According to HSE06, Sr3AlHO4 [I4/mcm] has a theoretical minimum vertical gap between the valence and conduction bands of 6.06 eV and a theoretical band gap including spin-orbit coupling of 6.05 eV.

At the r2SCAN level, ScHf3N4 [Pm-3m] shows a PDOS(EF) of scandium 3d orbitals per eV per atom of Sc of 0.39, a PDOS(EF) of hafnium 5d orbitals per eV per atom of Hf of 0.42 and a PDOS(EF) of nitrogen 2p orbitals per eV per atom of N of 0.084.

According to r2SCAN, Hf4C2AsTe [P-6m2] has a Drude plasma energy ħΩ_p of 3.63 eV, an rms Fermi velocity ⟨v_F²⟩^(1/2) of 5.28 ×10⁵ m/s, a figure of merit ρ0λ of 20.9 ×10⁻¹⁶ Ω m², a plasma frequency along the direction where it is lowest of 2.07 eV, a largest principal plasma frequency of 4.20 eV and a ρλ along the most favorable axis of 16.2 ×10⁻¹⁶ Ω m².

According to r2SCAN, cubic perovskite CaPdH3 has a ΔHf of -0.58 eV/atom.